Calculations on K2CuNiF6 in I4/mmm, tetragonal with TM (remark: doubtful) yield a largest local magnetic moment (spin contribution) of 1.538 μ_B.
With LDA, we obtain for the (100) Al5P3Sb2 surface in Imm2, orthorhombic (4.1 Å thick film) (remark: doubtful: it includes the strain energy of another functional's geometry) a specific surface energy of 0.71 J m⁻².
Calculations on a sheet of CdCl2 in R-3m (3 layers) with r2SCAN+D3(BJ) yield an E_vac − E_CBM of 3.98 eV.
Calculations on Ru at the Bi position (Ru_Bi) (next to 3 S) in Bi3Te2S in P-3m1, trigonal (1 out of 18) with LDA (remark: doubtful: it includes the strain energy of another functional's geometry) yield a substitutional energy of 0.71 eV.
Calculations on Nb at the Ti position (Nb_Ti) (site 2 of 2) in HfZrTi2N4 in P4mm, tetragonal (1 out of 8) with HSE06 (remark: doubtful: it includes the strain energy of another functional's geometry) yield a substitutional energy of 1.24 eV.
Calculations on YPd5Te in P4/mmm with PBEsol yield a lattice constant a of 4.118 Å and a c of 7.347 Å.
With rMS-RPBEl, we obtain for a neutral Zn vacancy (next to 2 Au, 8 Ni and 2 Zn) in Ni6AuZn5 in P2/m (24-atom cell) a mean density of states in a window of roughly ±0.4 eV centred on EF of 0.625 states/eV per atom.
Calculations on W2GeSi3 in P2_1/m, monoclinic with PET-OMAD-S (machine-learned potential) (remark: without LO-TO splitting) yield a highest Γ-point phonon frequency of 405 cm^-1.
With LDA, we obtain for Au at the Ru position (Au_Ru) in Sc4RuZnGa2 in R-3m, rhombohedral (1 out of 4) a mean density of states in a window of roughly ±0.4 eV centred on EF of 0.529 states/eV per atom.
Calculations on Pd at the As position (Pd_As) (6-fold site) in As2Se3 in C2/m, monoclinic (1 out of 12) with optB88-vdW (remark: doubtful: the moment doesn't fit the electron count, so bands are partly filled on this k-mesh) yield a net spin magnetic moment per cell of 0.574 μ_B and a largest local magnetic moment (spin contribution) of 0.166 μ_B.
With r2SCAN, we obtain for a (311) slab of gray tin (Sn) (hydrogen-terminated film, 9.9 Å thick) an ionization potential of 4.92 eV.
With rMS-RPBEl, we obtain for Cu2HgSiS2Se2 in Fmm2, orthorhombic (remark: doubtful: it includes the strain energy of another functional's geometry) an enthalpy of formation of -0.23 eV atom⁻¹.
With PET-OMat-S+D3(BJ) (machine-learned potential), we obtain for a neutral S vacancy (site 3 of 6) in Hf5S6Se2Te2 in Cm (30-atom cell, from the pure elements) a defect formation enthalpy ΔHf of 3.87 eV.
Calculations on Mg at the Ag position (Mg_Ag) (site 1 of 2) in AgCrTiS4 in P2/m, monoclinic (1 out of 4) with PBEsol (remark: doubtful: the moment doesn't fit the electron count, so bands are partly filled on this k-mesh) yield a net spin magnetic moment per cell of 11.41 μ_B and a largest local magnetic moment (spin contribution) of 2.486 μ_B.
With BEEF-vdW, we obtain for Mn in Cmcm, orthorhombic a mean density of states in a window of roughly ±0.2 eV centred on EF of 1.275 states/eV per atom.
With HISS, we obtain for Ti3SiC in Pnma a mean density of states in a window of roughly ±0.4 eV centred on EF of 0.401 states/eV per atom.
Calculations on a neutral Co-on-Cr antisite in CrCo2Zn2 in I4/mmm (25-atom cell, from the pure elements) with r2SCAN yield a defect formation enthalpy ΔHf of 0.09 eV.
With r2SCAN, we obtain for CuAgGa2Se4 in I-4 a Debye temperature ΘD from the average sound velocity of 242.0 K.
Calculations on As at the Si position (As_Si) (8-fold site) in LaRh6Si4 in P-6m2, hexagonal (1 out of 12) with r2SCAN yield a substitutional energy of 0.53 eV.
With r2SCAN, we obtain for a neutral vacant O site (Vac_O) (site 2 of 6) in SrTaNO2 in Pm, monoclinic (cell size N_atoms = 30) a mean outward displacement of first-shell atoms from the defect site of -0.050 Å and a largest displacement magnitude among host-lattice atoms of 0.201 Å.
With BEEF-vdW, we obtain for BaNi3 in R-3m, rhombohedral (remark: doubtful: it includes the strain energy of another functional's geometry) an enthalpy of formation of -0.04 eV atom⁻¹.
With MACE-MPA-0 (machine-learned potential), we obtain for the (101) NbIr2 surface in I4_1/amd, tetragonal (7.7 Å thick film) a specific surface energy of 2.82 J m⁻².
With r2SCAN, we obtain for Cu2HgSnS4 in I-42m an enthalpy of formation of -0.39 eV atom⁻¹.
With PBEsol, we obtain for the (110) YAg2Al2 surface in P4/nmm, tetragonal (6.4 Å thick film) an E_vac − EF of 4.00 eV.